Simulation summary

1. atomic Cl adsorbed on β-Si3N4(0001) with 6.0 Cl and 6.0 NH per nm², adsorbate surface density 0.67 × 10¹⁸ m⁻²: r2SCAN+rVV10 min d(Cl–Cl) (adsorbate–substrate) 2.61 Å, minimum H-bond length, surface N-H···Cl (H···acceptor distance) 2.38 Å